Simulation summary

Crystal  Symmetry  Functional  Theoretical widest gap near the Fermi level [eV]  Theoretical gap between filled and empty levels [eV]
Ga3AlP4  C2221  LDA  1.479  1.479